DFT results

crystal; symmetry; method; result
α-quartz germanium oxide; -; r²SCAN+rVV10; net magnetic moment 0.00 μB per atom
BaSrZnTeO6; R-3, #148; r²SCAN+rVV10; net magnetic moment 0.00 μB per atom
SrY2Al2Ge2Te3; Cm, #8; r²SCAN+rVV10; volume 28.5 Å³ per atom
BaPoO3; Pnma, #62; HSE06; calculated band gap 0.45 eV